Calculated properties

| compound | space group | system | functional | remark | result |
|---|---|---|---|---|---|
| Ti$_{2}$RuRh | Fm$\bar{3}$m | - | GGA-PBEsol | - | E$_{form}$ -0.7 eV per atom |
| RbAg$_{2}$Cl$_{3}$ | Immm | - | LDA | - | E$_{form}$ -1.1 eV per atom |
| MgZrZn$_{6}$ | P4/mmm | - | rSCAN | - | density of states N(E) averaged over approximately E$_{F}$ ± 0.2 eV 0.520 states/eV per atom |
| RuAgZn$_{2}$ | P4/mmm | - | MACE-MPA-0 (machine-learned potential) | - | elastic modulus C$_{44}$ 89.08 GPa; polycrystalline Poisson's ratio ν (Hill average) 0.321; longitudinal sound speed in the polycrystalline material 4.714 km s⁻¹; polycrystalline transverse sound velocity 2.420 km s⁻¹; Debye temperature derived from elastic moduli 329.6 K |
| SnGeC | F222 | - | GGA-PBEsol | - | density of states N(E) averaged over approximately E$_{F}$ ± 0.4 eV 0.368 states/eV per atom; Γ-point frequency of the computational cell's topmost phonon branch 640.9 cm^-1 |
| Mg2GeSn | I4/mmm | - | GGA-PBEsol | - | E$_{form}$ -0.1 eV per atom |
| Ta$_{4}$NiIr$_{7}$ | C2/m | -2% biaxial strain in the (001) plane | PET-OMat-S (machine-learned potential) | - | lowest zone-centre optic mode frequency (negative when imaginary) 56.65 cm^-1 |
| MgMoN$_{2}$ | P6$_{3}$mc | - | AM05 | doubtful: the gap is so narrow that the bands may be crossed or inverted | theoretical bandgap energy 0.1 eV |
| manganese thiochromite (MnCr$_{2}$S$_{4}$) | P$\bar{1}$ | - | GGA-PBEsol | - | E$_{form}$ -0.7 eV per atom |
| MgAg$_{2}$SnSe$_{4}$ | I$\bar{4}$2m | - | GGA-PBEsol | - | E$_{form}$ -0.4 eV per atom |
| BaSrMgMoO$_{6}$ | F$\bar{4}$3m | at 10 GPa | r²SCAN | - | volume per atom 12 A^3/atom |
| wurtzite CdSe | P63mc | +0.8% biaxial strain in the (11-20) plane | r²SCAN | - | E$_{strained}$ − E$_{unstrained}$ 0.628 meV atom⁻¹; average in-plane stress (tensile positive) 0.566 GPa |